DFT-PBEsol run on Co₂IrPtNi₄Si₈ (Pm) (remark: doubtful: it includes the strain energy of another functional's geometry) finished: ΔH_mix relative to CoPtNi₂Si₄ (P21/m) and CoIrNi₂Si₄ (P21/m) = -1.085 meV/atom